Simulation summary

[a collision-limit estimate on ωB97M(2)//PBE0-D3(BJ)] gas-phase reaction Fe(C2Me2)(CO)4 → Fe(CO)4 + butyne, C2Me2: 2-butyne, butyne: 2-butyne (remark: not checked against measurements; far from the other functionals; a ground state's spin is unsure): log10 of the upper-bound first-order rate constant (s⁻¹) in the high-pressure limit at 200 °C = -2.4, log10 of the upper-bound first-order rate constant (s⁻¹) in the high-pressure limit at 300 °C = 1.5, log10 of the upper-bound first-order rate constant (s⁻¹) in the high-pressure limit at 400 °C = 4.2
[a collision-limit estimate on ωB97M-V//PBE0-D3(BJ)] the gas-phase reaction [ZnCl(OtBu)]2 → 2 ZnCl(OtBu) (remark: not checked against measurements): log10 of the upper-bound first-order rate constant (s⁻¹) in the high-pressure limit at 200 °C = -2.8, log10 of the upper-bound first-order rate constant (s⁻¹) in the high-pressure limit at 300 °C = 1.1, log10 of the upper-bound first-order rate constant (s⁻¹) in the high-pressure limit at 400 °C = 3.8
[a collision-limit estimate on r2SCAN-D4//PBE0-D3(BJ)] the gas-phase reaction SbF3 → SbF2 + F (remark: not checked against measurements): log10 of the upper-bound first-order rate constant (s⁻¹) in the high-pressure limit at 200 °C = -36.4, log10 of the upper-bound first-order rate constant (s⁻¹) in the high-pressure limit at 300 °C = -27.0, log10 of the upper-bound first-order rate constant (s⁻¹) in the high-pressure limit at 400 °C = -20.4
[a collision-limit estimate on PBE0-D3(BJ)] gas-phase reaction OsO2 → OsO + O (remark: not checked against measurements; spin-orbit coupling is treated only roughly; a ground state's spin is unsure): log10 of the upper-bound first-order rate constant (s⁻¹) in the high-pressure limit at 200 °C = -50.1, log10 of the upper-bound first-order rate constant (s⁻¹) in the high-pressure limit at 300 °C = -38.5, log10 of the upper-bound first-order rate constant (s⁻¹) in the high-pressure limit at 400 °C = -30.4
[a collision-limit estimate on PBE0-D3(BJ)] gas-phase reaction GeMe3F → GeMe3 + F (remark: not checked against measurements): log10 of the upper-bound first-order rate constant (s⁻¹) in the high-pressure limit at 200 °C = -42.8, log10 of the upper-bound first-order rate constant (s⁻¹) in the high-pressure limit at 300 °C = -32.3, log10 of the upper-bound first-order rate constant (s⁻¹) in the high-pressure limit at 400 °C = -24.9
[a collision-limit estimate on ωB97M-V//PBE0-D3(BJ)] gas-phase reaction PH → P + H (remark: not checked against measurements): log10 of the upper-bound first-order rate constant (s⁻¹) in the high-pressure limit at 200 °C = -18.8, log10 of the upper-bound first-order rate constant (s⁻¹) in the high-pressure limit at 300 °C = -12.9, log10 of the upper-bound first-order rate constant (s⁻¹) in the high-pressure limit at 400 °C = -8.8
[a collision-limit estimate on ωB97M(2)//PBE0-D3(BJ)] gas-phase reaction SiH3(iPr) → SiH3 + iPr (remark: not checked against measurements): log10 of the upper-bound first-order rate constant (s⁻¹) in the high-pressure limit at 200 °C = -19.0, log10 of the upper-bound first-order rate constant (s⁻¹) in the high-pressure limit at 300 °C = -12.4, log10 of the upper-bound first-order rate constant (s⁻¹) in the high-pressure limit at 400 °C = -7.8
[a collision-limit estimate on PBE0-D3(BJ)] the gas-phase reaction Ga(tfac)3 → Ga(tfac)2 + tfac, tfac: trifluoroacetylacetonato (remark: not checked against measurements): log10 of the upper-bound first-order rate constant (s⁻¹) in the high-pressure limit at 200 °C = -20.1, log10 of the upper-bound first-order rate constant (s⁻¹) in the high-pressure limit at 300 °C = -12.8, log10 of the upper-bound first-order rate constant (s⁻¹) in the high-pressure limit at 400 °C = -7.7